Calculated properties

crystal  symmetry  case  theory  remark  result
β-niobium hemicarbide  P3̄1m, trigonal  (112̄0) surface, 5.4 Å thick film  PBEsol  -  work function 3.46 eV
NbB2  P-3m1  O substituting for B, 1 in 36  r2SCAN  -  substitution energy 0.91 eV
Sr3Sc4O9  R3  Cd substituting for Sc (site 2 of 4), 1 in 8  RS-DDH  -  calculated widest gap near the Fermi level 4.286 eV; calculated gap between filled and empty levels 0.000 eV; net spin moment of the cell 1 μB; largest spin moment on one atom 0.180 μB
MoReSe₄  Pmmn, orthorhombic  nanosheet, 4-layer  rVV10  -  work function 4.44 eV
Pt5LiAg2  Fmmm  -  r2SCAN  -  volume 15.2 Å³ per atom
Cs2MnCl6  Fm-3m  (110) surface, 3.6 Å film  WC  -  net magnetic moment 0.33 μB per atom
Ti₃WSi₈  C222, orthorhombic  Ge_Si (next to 9 Si, 4 Ti and 1 W), 1 of 16 replaced  SOGGA  -  density of states within about 0.4 eV of the Fermi level 0.345 states/eV per atom
IrNi₃B₂  -  (100)-oriented film, ~11 Å thick ({111} of the parent cubic lattice), outermost Ir replaced by Co  r2SCAN  -  net magnetic moment 0.15 μB per atom
Fe₂Co₂PtNi  P3̄m1, trigonal  -  LDA  -  density of states within about 0.2 eV of the Fermi level 0.808 states/eV per atom; spin polarisation near the Fermi level -57.53 %; largest spin moment on one atom 2.815 μB
CsVP₂S₇  C2, monoclinic  -  r2SCAN50  -  calculated widest gap near the Fermi level 5.715 eV; calculated gap between filled and empty levels 5.715 eV; largest spin moment on one atom 1.932 μB
ZrTeS4  -  neutral Te vacancy in a sheet, 36-atom cell  LDA  -  ionization potential 6.73 eV
NaAgF₂  C2/m, monoclinic  -  LDA  -  mean electron effective mass 0.91 electron masses
RuPdGaAl  Pmmm, orthorhombic  Zn_Ga, 1 of 8 replaced  HSE12  -  density of states within about 0.4 eV of the Fermi level 0.134 states/eV per atom
HfPd₁₄Ag  P4/mmm, tetragonal  neutral V_Pd (site 3 of 5), 32-atom simulation cell, with respect to the elemental phases  r2SCAN+SOC  -  formation energy 1.47 eV
SnGe₃Se₃Te  R3m, rhombohedral  Sb_Sn, 1 of 4 replaced  optB88-vdW  doubtful: it includes the strain energy of another functional's geometry  substitution energy 1.21 eV
MgO2  Pa-3  Ti substituting for Mg, 1 in 16  HSE06  -  substitution energy 0.65 eV